DFT results

| Compound | Symmetry | Case | Theory | Remark | B_0 [GPa] |
|---|---|---|---|---|---|
| SrCuSn2Ge | No. 107 | - | r2SCAN | - | 61 |
| Li2CdSiS4 | I-42m | - | PBEsol | - | 46 |
| TaCo3 | No. 194 | - | EAM (force field) | - | 230 |
| TiWO5 | No. 26 | - | PET-OMAD-S (machine-learned potential) | - | 44 |
| Ca2SnN2 | C2/m | - | r2SCAN | - | 81 |
| Li2NiBr5 | No. 8 | - | MACE-MPA-0 (machine-learned potential) | - | 11 |
| LaPdPtGe2 | No. 5 | - | MACE-MPA-0 (machine-learned potential) | doubtful: it relaxed to a cell whose proportions differ from the given one's by over 8% | 96 |
| Ta6S | P-1 | - | PBEsol | - | 212 |
| W3Ru3AgAl | Pmm2 | - | r2SCAN | doubtful: the cell is unstable against strain in DFT | 245 |
| Pd2AsTe3 | No. 164 | - | PBEsol | - | 72 |
| TiCo4Cu | No. 216 | - | EAM (force field) | - | 151 |
| CaMg2AsSb | No. 156 | - | PET-OMat-S (machine-learned potential) | - | 43 |
| SrAu3Al2 | No. 191 | - | HSE06 | - | 90 |
| Ta2PdSb3 | No. 115 | fixed Hf2PdSb3 cell | PET-OMat-S (machine-learned potential) | - | 84 |
| MgNi2 | No. 62 | - | HSE06 | - | 122 |
| niobium monoselenide | No. 194 | - | PET-OMAD-S (machine-learned potential) | - | 159 |
| In4Al3P6Sb | No. 160 | - | PET-OMAD-S (machine-learned potential) | - | 67 |
| NaLiMnS2 | No. 8 | - | PET-OMat-S (machine-learned potential) | - | 37 |
| Mg2ZnGeO4 | C2/m | - | PBEsol | - | 152 |
| V2W2Mo3 | C2/m | - | PET-OMAD-S (machine-learned potential) | - | 248 |
| Au6Si | No. 123 | - | PBEsol | - | 159 |
| SrPdGe3 | I4mm | - | HSE06 | - | 78 |
| VNb3C2N2 | No. 156 | - | r2SCAN | - | 300 |
| MgScZn | No. 129 | - | PET-OMat-S (machine-learned potential) | - | 52 |